{"formula": "wurtzite AlN", "sg": "No. 186", "case": "substitutional yttrium on the aluminum site neighboring the nitrogen self-interstitial (Y_Al–N_i), charge +2, spin 1/2, about C1 symmetry, nucleus: N with 4 Al at 1.82 to 1.91 Å, 3.33 Å from the atom with the most spin", "xc": "DD-PBE0 on HSE06 geometries", "isotropic ¹⁴N hyperfine coupling a [MHz]": 5.31, "axial ¹⁴N hyperfine coupling b (A∥ = a + 2b) [MHz]": 1.62, "quadrupole coupling eQVzz/h of ¹⁴N [MHz]": -0.43, "net spin on the atom (in its Voronoi cell) [electrons]": 0.028}
{"formula": "wurtzite GaN", "sg": "No. 186", "case": "substitutional iron on the gallium site neighboring substitutional lithium on the gallium site (Fe_Ga–Li_Ga), charge 0, spin 5/2, about C1 symmetry, nucleus: N with 1 Fe at 1.85 Å, 2 Ga at 1.95 to 1.96 Å and 1 Li at 2.15 Å, 1.85 Å from the atom with the most spin", "xc": "HSE", "remark": "the ground state is unsure; may be spin-contaminated", "isotropic ¹⁴N hyperfine coupling a [MHz]": 2.11, "axial ¹⁴N hyperfine coupling b (A∥ = a + 2b) [MHz]": -5.12, "quadrupole coupling eQVzz/h of ¹⁴N [MHz]": 3.71, "field-gradient asymmetry η": 0.32, "net spin on the atom (in its Voronoi cell) [electrons]": -0.310, "net s spin on the atom (in its PAW sphere) [electrons]": -0.002}
{"formula": "BN", "sg": "F-43m", "case": "Si on B's site next to a vacancy of B, charge 0, spin 1, about Cs symmetry, nucleus: N with 3 B at 1.50 to 1.52 Å, 2.8 Å from the atom with the most spin, mean of 2 alike", "xc": "r2SCAN on HSE06 geometries", "remark": "in a test radical the isotropic part was over 25% off the all-electron value", "isotropic ¹⁴N hyperfine coupling a [MHz]": 25.8, "axial ¹⁴N hyperfine coupling b (A∥ = a + 2b) [MHz]": 11.8}